Simulation summary

According to G0W0@ωB97X-D3(BJ)//ωB97X-D3(BJ), gaseous RuF3(NH2) (name: amidotrifluororuthenium) (remark: not checked against measurements; a ground state's spin is unsure) has a vertical ionization energy from occupied level 19 (counted from the HOMO, degenerate levels as one) of 17.0 eV, a vertical ionization energy from occupied level 20 (counted from the HOMO, degenerate levels as one) of 17.0 eV, a vertical ionization energy from occupied level 21 (counted from the HOMO, degenerate levels as one) of 17.7 eV, a vertical ionization energy from occupied level 22 (counted from the HOMO, degenerate levels as one) of 18.3 eV, a vertical ionization energy from occupied level 23 (counted from the HOMO, degenerate levels as one) of 18.8 eV and a vertical ionization energy from occupied level 24 (counted from the HOMO, degenerate levels as one) of 27.5 eV.
At the r2SCAN on HSE06 geometries level, molybdenum in an interstitial position (Mo_i) in 4H-silicon carbide (4H polytype, charge +2, spin 1, about Cs symmetry, nucleus: Mo with 6 C at 2.13 to 2.30 Å and 6 Si at 2.20 to 2.57 Å, part of the defect and with the most spin) (remark: not checked against measurements; the ground state is unsure) shows an eQV_zz/h for ⁹⁵Mo of -3.19 MHz.
At the r²SCAN level, a Ge dangling bond (backed by three Ge) with added OH near the interface of Al2O3 on Ge(001) (0.3 Å into the Ge from interface 1, the upper (001) face of Ge against Al2O3) (remark: one site in one model; shallow levels aren't counted; a lower structure may be missing; the passivant also bonds to other atoms; includes a wider rearrangement of the stack) shows a charge state of lowest formation energy over the whole Ge band gap of 0.00 e.
According to GGA-PBEsol, a single Cl adatom on Pd(100) (remark: not checked against measurements) has an adsorption energy referenced to the isolated gas-phase atom (negative if bound) of -3.809 eV.